Calculations on neutral Ga on the Ni site (site 2 of 3) in Ga1 La2 Ni4 Si3 [No. 115] (30-atom cell, chemical potentials of the pure elements) with r2SCAN+rVV10 (remark: doubtful: it includes the strain energy of another functional's geometry) yield an energy of formation of 0.13 eV.

With SOGGA, we obtain for a Pb4 S2 Se1 Te1(10-10) slab [No. 166] (t_film = 5.0 Å) a conduction band minimum below the vacuum level of 3.91 eV.

Calculations on a free-standing 2D crystal of Hf3 S1 Se9 Zr2 [No. 8] (2L) with HSE06+D3 yield a calculated lowest direct bandgap of 1.240 eV.

Calculations on an As1 Hf1 Pd1(10-10) slab [No. 189] (t_film = 5.7 Å) with r2SCAN+SOC yield a work function of 3.91 eV.

With HSE06, we obtain for Cs1 K1 Te3 [No. 36] a mass density of 4.261 g/cc, an average nearest-neighbor distance of 3.156 Å, an a of 8.717 Å, a lattice constant b of 11.64 Å, a c-axis length of 8.521 Å and a mean K–neighbor distance (8 nearest neighbors) of 3.811 Å.

With r2SCAN, we obtain for a sheet of FeWO4Cl [P4/nmm] (1 layer) (remark: not the ground state) a maximum atom-resolved spin moment of 4.045 Bohr magnetons.

Calculations on Sb incorporated on the Bi sublattice in Bi2 Cu1 Zr6 [No. 157] (site fraction 1/6) with PBEsol yield a substitution energy of -0.88 eV.

With BLYP, we obtain for a Ni5 Si2(110) slab [No. 66] (t_film = 10.0 Å) an electronic DOS in a window of about ±0.2 eV centered on the Fermi energy of 0.675 states/eV per atom.

With HSE06, we obtain for a S4 V5(101) slab [No. 87] (t_film = 11.8 Å) (remark: doubtful: it includes the strain energy of another functional's geometry) a γ_surf of 1.62 J m⁻².

With rMS-RPBEl, we obtain for I incorporated on the S sublattice (site 4 of 10) in Hf2 Nb1 S10 Zr2 [No. 156] (site fraction 1/30) (remark: doubtful: it includes the strain energy of another functional's geometry) a substitution energy of 0.79 eV.

Calculations on the (100) surface of CaZn2Sn2 [I4/mmm] (9.0 Å film) with OFR2 yield a work function of 3.86 eV.

With PET-OMAD-S (machine-learned potential), we obtain for Mg5 S4 Se2 Sr1 [No. 5] a bulk elastic modulus of 65 GPa.

Calculations on Hg substituting for Al (site 3 of 6) in MnCu3Al6 [P3m1] (1 in 24) with HSE06 yield an electronic DOS in a window of about ±0.4 eV centered on the Fermi energy of 0.255 states/eV per atom, a spin polarization near the Fermi level of -22.12 % and a maximum atom-resolved spin moment of 3.501 Bohr magnetons.

With TM, we obtain for a Pt2 Rh1(101) slab [No. 141] (t_film = 7.6 Å) a calculated bandgap of 0.00 eV.

With WC, we obtain for Mn6 Mo1 Si3 W2 [No. 12] (remark: doubtful: it includes the strain energy of another functional's geometry) a formation energy referenced to the P4/mmm phases of WMn2Si and MoMn2Si of 0.241 meV per atom.

Calculations on Co2 Cu1 Ru1 [No. 160] with r2SCAN yield a formation enthalpy of 0.18 eV atom⁻¹.